{"formula": "FeCo3Ni8", "sg": "P-31m, no. 162", "case": "(10-10) facet, 11.0 Å film", "xc": "MEAM (force field)", "surface energy σ [J/m2]": 2.00}
{"formula": "Ti3Ni3GeSi2", "sg": "P-62m, no. 189", "case": "(10-10) facet, 10.5 Å film", "xc": "HSEsol", "remark": "doubtful: it includes the strain energy of another functional's geometry", "surface energy σ [J/m2]": 2.99}
{"formula": "ScTaCo2Bi2", "sg": "Pmn21", "case": "(110) surface, 7.7 Å film", "xc": "GGA-PBEsol", "surface energy σ [J/m2]": 1.84}
{"formula": "CaMgCu", "sg": "P21/c, no. 14", "case": "(010) facet, 8.5 Å film", "xc": "GGA-PBEsol", "surface energy σ [J/m2]": 0.80}